DFT results

Crystal	Symmetry	Method	Calculated direct band gap [eV]
Al4SrBaO8	#1	HSE06	6.074